First-principles data

With HSE06 hybrid DFT, we obtain for fluorite-type nickel disilicide (+3.6% biaxial strain in the (111) plane, other dimensions held) a calculated energy band gap of 0.0 eV.